Formula	Symmetry	Case	Theory	Result
RuPdSi	F-43m	-	PET-OMAD-S (machine-learned potential)	ΔHf -0.43 eV/atom
ScAgCuIn	F-43m	-	PET-MAD-S 1.6 (machine-learned potential)	incompressibility 84 GPa
SrCaMo2O8	I-4	-	PBEsol	average high-frequency dielectric constant 3.904; orientationally averaged refractive index in the long-wavelength limit 1.976; double refraction (ne − no) 0.009
KNa2VO4	I-42m	P = 7.5 GPa	HSE06	softest optical mode frequency at q = 0 (negative if unstable) 148.8 cm^-1
CdZn3Se3Te	Pmm2	[010] axis strained uniaxially by -1.2%	revTPSS	calculated minimum direct band gap 0.892 eV
CsRb3K2As2	P3m1	-	LDA	density of states within about 0.2 eV of the Fermi energy 0.620 states/eV per atom
ilmenite-type MgGeO3	R-3	-	r2SCAN	softest optical mode frequency at q = 0 (negative if unstable) 210.4 cm^-1; orientation-averaged phonon thermal conductivity at 300 K 17.32 W m⁻¹ K⁻¹; lattice thermal conductivity κ⊥ (normal to c) at 300 K 18.63 W m⁻¹ K⁻¹; c-axis phonon thermal conductivity κph at T = 300 K 14.70 W m⁻¹ K⁻¹; direction-averaged lattice contribution to the thermal conductivity at 300 K with every element isotopically pure 17.81 W m⁻¹ K⁻¹
LaRuNiP2	I-4m2	-	MACE-MPA-0 (machine-learned potential)	ΔHf -0.97 eV/atom